First-principles data

r2SCAN+U run on CuMg7O8 (P4/mmm) finished: bulk modulus = 169 GPa
r2SCAN+rVV10 run on ordered TlIn0.5Ga0.5Te2 (I-42m) finished: shear modulus = 15.7 GPa, Young's modulus = 39.7 GPa
HSEsol run on BaLaCuTe3 (Pnma) finished: calculated least direct gap = 1.28 eV, density = 6.13 g/cm³, energy above competing phases = -14 meV/atom
r2SCAN meta-GGA run on BaMg5As4 (P-3m1) finished: bulk modulus = 54 GPa
r2SCAN meta-GGA run on EuGd2Te4 (Pnma) finished: shear modulus = 19 GPa, Young's modulus = 49 GPa
HSE06, with r2SCAN's spin-orbit correction run on ZnIn2Te4 (P2/m) finished: calculated band gap in the photodiode = 0.94 eV
r2SCAN meta-GGA run on Hf4GaGe (I422) finished: density = 12.27 g/cm³, energy above competing phases = -15 meV/atom, cohesive energy = 6.02 eV/atom, states at Fermi level = 0.57 per eV per atom
r2SCAN, with independent particles run on Na2Ga2Ge (Cmcm) finished: film's extinction coefficient k at 365 nm = 2.42, film's refractive index n at 365 nm = 2.20
HSE06 hybrid DFT run on ScCrO3 (Pnma), temperature: 300 (remark: without scattering by spins) finished: lattice thermal conductivity in its best direction at 300 K by the Boltzmann equation in HSE06 = 6.61 W/(m K), mean lattice thermal conductivity with one isotope of each element at 300 K by the Boltzmann equation in HSE06 = 5.68 W/(m K), lattice thermal conductivity along a at 300 K by the Boltzmann equation in HSE06 = 6.61 W/(m K), lattice thermal conductivity along b at 300 K by the Boltzmann equation in HSE06 = 5.35 W/(m K), lattice thermal conductivity along c at 300 K by the Boltzmann equation in HSE06 = 4.97 W/(m K)
r2SCAN+rVV10 run on NdYI3 (C2/m) finished: formation energy = -1.34 eV per atom
r2SCAN meta-GGA run on Mg3MoN4 (Pmn21) finished: lattice thermal conductivity along a at 300 K by the Boltzmann equation in r2SCAN = 41.21 W/(m K), lattice thermal conductivity along b at 300 K by the Boltzmann equation in r2SCAN = 34.04 W/(m K), lattice thermal conductivity along c at 300 K by the Boltzmann equation in r2SCAN = 43.17 W/(m K), free path beyond which half of the heat is carried at 300 K by the Boltzmann equation in r2SCAN = 145.9 nm, mean lattice thermal conductivity with one isotope of each element at 300 K by the Boltzmann equation in r2SCAN = 42.51 W/(m K), share of the heat-carrying phonons' scattering that is by four-phonon collisions at 300 K by the Boltzmann equation in r2SCAN = 2.5 %
r2SCAN meta-GGA run on Ba2Ca(BO3)2 (C2/m) finished: lattice thermal conductivity in its best direction at 300 K by the Boltzmann equation in r2SCAN = 3.31 W/(m K)